Formula & System & Functional & Remark & Excess specific resistance relative to the clean boundary [fΩ m²] & Area-normalized resistance [fΩ m²] & R̄ [%] & Landauer conductance per unit cross-sectional area [×10¹⁵ S/m²] \\
\hline
Ag at the Σ9 (114)[1-10] symmetric tilt grain boundary in fcc Rh & on Rh sites, solute coverage 3.26 atoms/nm² & PBEsol + Landauer transport & the same calculation in r2SCAN missed its lab check on pure metals' clean boundaries; may not be converged & 0.159 & 0.578 & 57.7 & 0.9971 \\